First-principles data

Calculations on Cd3MgS3Te [P3m1, #156] with r2SCAN yield an electron effective mass of 0.16 m₀.
With LDA, we obtain for cadmium hafnate (CdHfO3) [R32, #155] (R3 order with 12% unlike pairs) (remark: doubtful: it includes the strain energy of another functional's geometry) an energy difference ΔE with respect to the R-3 ordered configuration of 172.0 meV/atom.
Calculations on Rb2HfClBr5 [I4mm] with PBEsol (remark: doubtful) yield an electron effective mass of 1.20 m₀.
Calculations on K2O6PoZr [Fm-3m, #225] with r2SCAN (remark: doubtful) yield a directionally averaged hole effective mass (harmonic mean) of 1.477 m₀.
With PBEsol, we obtain for O4TeTl2 [I4/mmm, #139] (remark: without LO-TO splitting) a highest Γ-point phonon frequency of 688 cm^-1.
With HSE06+D3(BJ), we obtain for tantalum ditelluride (TaTe2) [Fmm2, #42] a N(E) within ~0.2 eV of EF of 0.644 states/eV per atom and a Fermi velocity averaged over the Fermi surface of 3.697 10⁵ m/s.
Calculations on Ag2Au2BaSe8Sn2Sr [P2, #3] (+1% biaxial strain in the (001) plane) with HSE06 yield a theoretical electronic band gap of 1.14 eV.
Calculations on CoRh4Ta5 [P4/mmm, #123] with HSE06 yield a N(E) within ~0.2 eV of EF of 0.542 states/eV per atom.
With HSE03, we obtain for Bi2Sc2SeTe [P4mm, #99] (+1% biaxial strain in the (100) plane) a strain energy of 1.410 meV/atom and an average of the two in-plane principal stresses (tension taken as positive) of 0.936 GPa.
Calculations on Cd4SSe2Te [Pmm2, #25] (at 2 GPa) with LDA yield a V/N of 27.0 Å³ per atom.
Calculations on Ga2Ti3 [P4/mbm, #127] with PET-OMAD-S (machine-learned potential) yield a formation enthalpy of -0.45 eV per atom.
Calculations on CuIn2Ni5 [R-3m, #166] with PET-OMat-S (machine-learned potential) yield a formation enthalpy of -0.04 eV per atom.